Computed values

Calculations on TlInF3 (I4/mmm) with r²SCAN yield a ΔE_f of -2.32 eV/atom. Calculations on LaNi2PN (Cmcm) with BEEF-vdW (remark: doubtful: it includes the strain energy of another functional's geometry) yield a ΔE_f of -0.83 eV/atom. With GGA-PBEsol, we obtain for ordered ScZrFeSi0.5Ge1.5 (Cm) a ΔE_f of -0.81 eV/atom. With r²SCAN, we obtain for Pt3AgGa2 (P4/mmm) a ΔE_f of -0.46 eV/atom. Calculations on ordered Cd0.4Hg0.2Mg0.4S0.8Se0.2 (Imm2) with WC (remark: doubtful: it includes the strain energy of another functional's geometry) yield a ΔE_f of -0.79 eV/atom. Calculations on Ni3AsS (Pmc21) with GGA-PBEsol yield a ΔE_f of -0.36 eV/atom. With OFR2, we obtain for Ti4FeNi (P4/mmm) (remark: doubtful: it includes the strain energy of another functional's geometry) a ΔE_f of -0.26 eV/atom. With r²SCAN+SOC, we obtain for Nb3V4Sn2 (P-3m1) (remark: doubtful: it includes the strain energy of another functional's geometry) a ΔE_f of -0.08 eV/atom.